DFT results

According to r²SCAN, PdCo4 [P-3m1, no. 164] has a bulk modulus K of 210 GPa.
At the PET-MAD-S 1.6 (machine-learned potential) level, Ir2HfSc [P4/mmm, no. 123] shows a bulk modulus K of 158 GPa.
According to MACE-MPA-0 (machine-learned potential), GaFeHf4 [P4/mcc, no. 124] has a bulk modulus K of 102 GPa.
At the PBEsol level, ScHf3Pt2 [Pmc21] shows a bulk modulus K of 141 GPa.
At the PET-MAD-S 1.6 (machine-learned potential) level, TiPd2In [P63/mmc] shows a bulk modulus K of 132 GPa.
At the PBEsol level, Bi2Ca3Sb [P63/mcm, no. 193] shows a bulk modulus K of 37 GPa.
At the PBEsol level, InPt2Ca2 [C2/c, no. 15] shows a bulk modulus K of 77 GPa.
At the r²SCAN level, Al5Ni2Ti4 [P2/m, no. 10] shows a bulk modulus K of 126 GPa.
According to PET-OMat-S (machine-learned potential), NiCuMn2Ca2As4 [I212121, no. 24] has a bulk modulus K of 66 GPa.
According to MACE-MPA-0 (machine-learned potential), V6BC3 [C2/m, no. 12] has a bulk modulus K of 287 GPa.
According to PBEsol, ZrScSe [P4/nmm, no. 129] has a bulk modulus K of 89 GPa.
At the PET-OMat-S (machine-learned potential) level, InCdAgS3 [Cm, no. 8] shows a bulk modulus K of 51 GPa.
At the PET-MAD-S 1.6 (machine-learned potential) level, IrRhSn [Pnma] shows a bulk modulus K of 191 GPa.
According to EAM (force field), Cu3CoPt2Ti2 [Pm, no. 6] has a bulk modulus K of 150 GPa.
According to PBEsol, Pt2LaGe [Pnma, no. 62] has a bulk modulus K of 133 GPa.
At the PET-OMat-S (machine-learned potential) level, CuBS2 [P21, no. 4] shows a bulk modulus K of 60 GPa.
At the PET-OMAD-S (machine-learned potential) level, Ba4Zn2In [R-3m] shows a bulk modulus K of 16 GPa.
At the SevenNet-l3i5 (machine-learned potential) level, BaCa2PSb [P4mm] shows a bulk modulus K of 21 GPa.
According to PBEsol, TaCs2Br6 [Fm-3m, no. 225] has a bulk modulus K of 12 GPa.
According to SG4, RbGaBiH [P3m1] has a bulk modulus K of 23 GPa.
According to MACE-MPA-0 (machine-learned potential), NbRuCo [P63/mmc] has a bulk modulus K of 264 GPa.
According to PET-MAD-S 1.6 (machine-learned potential), Rh4Sc4Y5 [I4/m, no. 87] has a bulk modulus K of 70 GPa.
At the rev-vdW-DF2 level, ordered WS1.5Te0.5 [P2/m, no. 10] shows a bulk modulus K of 53 GPa.
At the MACE-MPA-0+D3(BJ) (machine-learned potential) level, Cd3Zn2SSe4 [R3m] shows a bulk modulus K of 54 GPa.